monoclinic niobium oxide (NbO2) (C2) (at 300 kelvin) was studied in DFT (r2SCAN), where its third-order anharmonic force in classically sampled thermal configurations as a percent of the harmonic force equals 16, its four-phonon scattering as a percentage of all scattering of heat-carrying phonons equals 4 and its percentage of κ_lat carried by phonon coherences equals 4.

Within r²SCAN+U, tetragonal iron tin ruthenium oxide (FeSnRuO6) (P42nm) is found to have a Fe magnetic moment of 3.97 μ_B and a Ru magnetic moment of -1.54 μ_B.

Hole transport in triclinic Tl2SiS3 (P-1) was studied in HSE06 + spin-orbit coupling, where its Seebeck coefficient at 900 K and a carrier concentration of 1e+18 cm⁻³ equals 716 μV/K, its Seebeck coefficient at 900 K and a carrier concentration of 1e+19 cm⁻³ equals 517 μV/K, its Seebeck coefficient at 900 K and a carrier concentration of 1e+20 cm⁻³ equals 320 μV/K and its Seebeck coefficient at 900 K and a carrier concentration of 1e+21 cm⁻³ equals 134 μV/K.

trigonal TbCrTeO6 (P-31c) was studied in r²SCAN+U, where its per-axis rms displacement of Tb atoms from equilibrium at 0 K equals 0.031 angstrom, its per-axis rms displacement of Cr atoms from equilibrium at 0 K equals 0.036 angstrom, its per-axis rms displacement of Te atoms from equilibrium at 0 K equals 0.028 angstrom and its per-axis rms displacement of O atoms from equilibrium at 0 K equals 0.053 angstrom.

orthorhombic CaSe2O5 (Pbcn) was studied in DFT (r2SCAN), where its square root of the a-axis mean-square displacement of Ca at 298 K equals 0.116 angstrom, its rms displacement of Ca along the b axis at 298 K equals 0.099 angstrom, its r.m.s. amplitude of thermal vibration of Ca along the c-axis at T = 298 K equals 0.098 angstrom, its square root of the a-axis mean-square displacement of Se at 298 K equals 0.103 angstrom, its rms displacement of Se along the b axis at 298 K equals 0.111 angstrom and its r.m.s. amplitude of thermal vibration of Se along the c-axis at T = 298 K equals 0.132 angstrom.

orthorhombic barium strontium sulfide (BaSr4S5) (Immm) was studied in r²SCAN+rVV10, where its average on-site harmonic force constant for barium equals 94 N/m, its average on-site harmonic force constant for strontium equals 81 N/m and its average on-site harmonic force constant for sulfur equals 77 N/m.

hexagonal calcium niobium oxide (CaNb4O11) (P6322) was studied in DFT (r2SCAN) (remark: signs depend on the cell's orientation), where its Pockels tensor component r41 (electronic part) equals 0.00 pm/V.

Within DFT (r2SCAN), hexagonal tantalum selenide (Ta3Se4) (P63/m) (remark: without LO-TO splitting) is found to have a maximum zone-center phonon frequency (no LO-TO splitting) of 262 cm⁻¹.

Electron transport in monoclinic Sr3SeO6 (P21/c) was studied in r²SCAN + spin-orbit coupling, where its Seebeck coefficient at 600 K and a carrier concentration of 1e+18 cm⁻³ equals -645 μV/K, its Seebeck coefficient at 600 K and a carrier concentration of 1e+19 cm⁻³ equals -448 μV/K, its Seebeck coefficient at 600 K and a carrier concentration of 1e+20 cm⁻³ equals -262 μV/K and its Seebeck coefficient at 600 K and a carrier concentration of 1e+21 cm⁻³ equals -110 μV/K.

Within DFT (r2SCAN), trigonal aluminum tin oxide (AlSnO3) (P-31m) (at 300 kelvin) is found to have a frequency ω at which the normalized cumulative κ_L reaches 50% of 57 cm⁻¹ and a frequency ω at which the normalized cumulative κ_L reaches 90% of 166 cm⁻¹.

Ga7BN8 (Cm) was studied in DFT (r2SCAN), where its dE_g/dT at 300 K equals -0.38 meV/K, its energy gap shift due to zero-point motion equals -273 meV, its total bandgap shift (zero-point + thermal) at 300 K equals -329 meV, its temperature-induced bandgap shift from 0 K to 300 K equals -56 meV and its directionally averaged high-frequency permittivity equals 5.40.

Within DFT (r2SCAN), orthorhombic lead yttrium copper sulfide (PbYCuS3) (Pnma) (at 300 kelvin) is found to have a κ_L along a of 0.72 W/(m K), a lattice contribution to the b-axis thermal conductivity of 1.0 W/(m K) and a c-axis lattice thermal conductivity of 0.36 W/(m K).

Within r²SCAN + spin-orbit coupling, hole transport in monoclinic Ba2P2S6 (P21/c) is found to have a Seebeck coefficient at 300 K and a carrier concentration of 1e+18 cm⁻³ of 670 μV/K, a Seebeck coefficient at 300 K and a carrier concentration of 1e+19 cm⁻³ of 472 μV/K, a Seebeck coefficient at 300 K and a carrier concentration of 1e+20 cm⁻³ of 282 μV/K and a Seebeck coefficient at 300 K and a carrier concentration of 1e+21 cm⁻³ of 121 μV/K.

monoclinic barium magnesium fluoride (Ba2Mg3F10) (C2/m) (at 300 kelvin) was studied in DFT (r2SCAN), where its κ_L equals 1.7 W/(m K), its lattice thermal conductivity κ_pure of isotopically pure material equals 1.7 W/(m K), its κ_ph with boundary scattering for 100 nm grains equals 1.5 W/(m K), its thermal diffusivity α (lattice only) equals 0.62 mm²/s, its constant-volume volumetric heat capacity ρc_v equals 2.67 MJ/(m³ K) and its anharmonic phonon linewidth as a percentage of phonon frequency (weighted by heat capacity) equals 4.2.

MgIn2SnAs4 (I-42m) was studied in HSE06 + spin-orbit coupling, where its undoped electrical conductivity over relaxation time at 600 K equals 0.00084 ×10¹⁸ per Ω m s and its undoped electrical conductivity over relaxation time at 900 K equals 0.025 ×10¹⁸ per Ω m s.

Within r²SCAN+rVV10 and r²SCAN, monoclinic BaAg2GeSe2S2 (C2) is found to have a wavenumber of the most intense infrared band of 385 cm⁻¹, a band strength A of the most intense IR absorption of 384 km/mol, a total intensity of the IR-active modes of 1628 km/mol and a highest polar LO phonon frequency of 405 cm⁻¹.